DFT results

## Si3N4 (P63/m), cleavage on the (11-20) plane, β-Si3N4-type structure, a cut that shares one atomic plane's atoms between the two sides, with N outermost on both sides
r2SCAN results
remark: this cut was chosen for its relaxed work, and a flat one may break fewer bonds
max. atomic magnetic moment (rigid opening displacement δ = 1.9 Å): 0.28 μ_B
max. atomic magnetic moment (rigid opening displacement δ = 2.6 Å): 0.32 μ_B
max. atomic magnetic moment (rigid opening displacement δ = 3.6 Å): 0.40 μ_B
largest local moment μ$_{max}$ in the unrelaxed, widely separated halves: 0.42 μ_B